formula  symmetry  theory  remark  magnetization M [Bohr magnetons per atom]
Y18HfMo5O36  P-3  r²SCAN+U  the magnetic order is undecided  0.03
RhAuAl3  P3m1  r²SCAN  -  0.00
tetragonal Mg8In11Sn8As27  I-4m2  r²SCAN+rVV10  -  0.00
YSc2Si2  I4/mmm  r²SCAN  the magnetic order is undecided  0.04
tetragonal Ga5SbAs4  I-4  r²SCAN  -  0.00
triclinic Fe15O16  P-1  r²SCAN+U+rVV10  -  0.00
monoclinic La5Ge3  C2/m  r²SCAN  the magnetic order is undecided  0.00
tetragonal Fe15Al32  P4/mmm  r²SCAN  the magnetic order is undecided  0.03